Calculated properties

GGA-PBEsol gives tetragonal SrHgTl2 (P4/mmm) (wavelength: 532, thickness: 10) a C*ab of 9, an integrated solar absorptance A_sol of an optically flat surface of 17 %, a visible light transmission (VLT) at 10 nm film thickness of 41 %, a photon-energy span of the hyperbolic band of 0.00 eV and a 532 nm reflectivity contrast between light polarizations of 1 points.
GGA-PBEsol gives cubic CaPd2Sn (Fm-3m) (wavelength: 633, thickness: 10) a C*ab of 17, an integrated solar absorptance A_sol of an optically flat surface of 37 %, a T_vis (10 nm film) of 42 % and a photon-energy span of the hyperbolic band of 0.00 eV.
r²SCAN gives tetragonal Ta2Nb3 (I4/mmm) a C*ab of 5, a lightness in CIE L*a*b* colour space of 74, a b* color value (+ yellow, − blue) of -4, a minimum plasma frequency over polarization directions of 8.06 eV, a plasmonic quality factor −ε1/ε2 at 633 nm of 0.18 and a reflectance (633 nm) of 49 %.
r²SCAN predicts that Mg2Pd (Pnma) (wavelength: 633, thickness: 10) has a C*ab of 12, an integrated solar absorptance A_sol of an optically flat surface of 22 %, a visible light transmission (VLT) at 10 nm film thickness of 37 %, a photon-energy span of the hyperbolic band of 0.00 eV and a 633 nm reflectivity contrast between light polarizations of 4 points.